First-principles data

Task: estimate the HSE06-D3(BJ)//r2SCAN+rVV10 result for the reaction MoH2(C5H5)* + H2 → MoH3* + CpH on hydroxylated monoclinic ZrO2(-111), with 4.5 bridging OH per nm², carrying the product of O-H* + MoCp2H2 → O-MoH2(C5H5)* + CpH (1.33 nm² cell) (remark: not checked against measurements; its electronic state is in doubt).
Answer: reaction energy (from the separated reactants to the separated products) 1.72 eV and desorption energy of the gaseous product 1.59 eV